Calculated properties

1. bixbyite diindium trioxide (Ia3̄, #206), B substitutional on In, C2-symmetry In site, charge +3, N↑ − N↓ = 1, off-centre B, free carriers not scattering phonons, 1e20 cm⁻³ defects: PBEsol (partly with r²SCAN force constants) + T-matrix and Boltzmann transport (remark: the same calculation in r2SCAN missed its lab check on dopants that give free carriers; the defect's scattering is probably a little low; leaves out scattering by the defect's spin or reorientation; rough, as an atom is too loosely held to be harmonic) mean phonon-defect scattering rate (0.5 THz) 0.25 ns⁻¹, mean phonon-defect scattering rate (1 THz) 4.3 ns⁻¹, mean phonon-defect scattering rate (1.5 THz) 39 ns⁻¹, mean phonon-defect scattering rate (2 THz) 100 ns⁻¹, mean phonon-defect scattering rate (3 THz) 150 ns⁻¹, mean phonon-defect scattering rate (4 THz) 140 ns⁻¹
2. zinc-blende InAs (F-43m), W on In's site, charge +1, 2 unpaired electrons, no free-carrier scattering, 1e20 defects/cm³: r²SCAN + T-matrix and Boltzmann transport (remark: this method missed its lab check on dopants that give free carriers; the defect's scattering is probably a little low; leaves out scattering by the defect's spin or reorientation; the host's gap nearly or wholly closes in this functional) mean phonon-defect scattering rate (0.5 THz) 0.045 ns⁻¹, mean phonon-defect scattering rate (1 THz) 1.6 ns⁻¹, mean phonon-defect scattering rate (1.5 THz) 17 ns⁻¹, mean phonon-defect scattering rate (2 THz) 35 ns⁻¹
3. monoclinic gallium sesquioxide, Mn substitutional on Ga, Ga octahedral site, q=+1, 3 unpaired spins, no phonon scattering by free carriers, 1E20 cm-3: r²SCAN + T-matrix and Boltzmann transport (remark: this method missed its lab check on dopants that give free carriers; the defect's scattering is probably a little low; leaves out scattering by the defect's spin or reorientation) mean phonon-defect scattering rate (1.5 THz) 0.36 ns⁻¹, mean phonon-defect scattering rate (2 THz) 1.5 ns⁻¹, mean phonon-defect scattering rate (3 THz) 7.0 ns⁻¹, mean phonon-defect scattering rate (4 THz) 28 ns⁻¹, mean phonon-defect scattering rate (6 THz) 37 ns⁻¹
4. β-carborundum, vanadium substitutional on C, 1 × 10²⁰ defects per cm³ in the +1 charge state, 2 unpaired spins each, vanadium displaced to an interstitial-like position next to its vacated site, excluding scattering by free carriers: PBEsol (partly with r²SCAN force constants) + T-matrix and Boltzmann transport (remark: the same calculation in r2SCAN missed its lab check on dopants that give free carriers; the defect's scattering is probably a little low; leaves out scattering by the defect's spin or reorientation; sensitive to a small gap between the defect's levels) mean phonon-defect scattering rate (2 THz) 2.3 ns⁻¹, mean phonon-defect scattering rate (3 THz) 250 ns⁻¹, mean phonon-defect scattering rate (4 THz) 41 ns⁻¹, mean phonon-defect scattering rate (6 THz) 210 ns⁻¹, mean phonon-defect scattering rate (8 THz) 210 ns⁻¹, mean phonon-defect scattering rate (12 THz) 210 ns⁻¹
5. monoclinic HfO2 (P21/c), P on O's site, threefold O site, charge +1, P relaxed off the site, like an interstitial beside a vacancy, no free-carrier scattering, 1e20 defects/cm³: HSE06 (partly with r²SCAN force constants) + T-matrix and Boltzmann transport (remark: the same calculation in r2SCAN missed its lab check on dopants that give free carriers; the defect's scattering is probably a little low; the host's anharmonic force constants fit less well than usual) mean phonon-defect scattering rate (1.5 THz) 7.7 ns⁻¹, mean phonon-defect scattering rate (2 THz) 32 ns⁻¹, mean phonon-defect scattering rate (3 THz) 75 ns⁻¹, mean phonon-defect scattering rate (4 THz) 88 ns⁻¹, mean phonon-defect scattering rate (6 THz) 130 ns⁻¹, mean phonon-defect scattering rate (8 THz) 120 ns⁻¹